A sheet of ZrTiBi2Br2 was studied in revPBE, where its work function Φ equals 4.29 eV.
TiCoLa2O6 (P4/mmm, #123) was studied in PBEsol, where its mean atomic volume equals 11.4 Å3/atom.